First-principles data

amorphous Si4O5N2, reaction Si-N + HBr → Si-Br + H-N of one molecule with one Si-N bond, at one 1.73 Å bond picked as typical, with the attacked Si bonded to 3 O and 1 N, and the leaving N to 3 Si at angles of 111° and 117° to the bond
functional: r2SCAN on r2SCAN+rVV10 geometries
remark: not checked against measurements; a learned potential made the glass
encounter complex energy relative to the infinitely separated molecule and glass: -0.10 eV

Aurivillius-phase SrBi$_{2}$Ta$_{2}$O$_{9}$ [Cmc2$_{1}$, no. 36], $\mathrm{Ce_{Ta}}$
functional: DD-RSH-CAM
remark: less sure for a partly filled d or f shell; not checked against measurements
(-/+) charge transition level above the VBM: 1.55 eV
(-/+) charge transition level below the CBM: 2.89 eV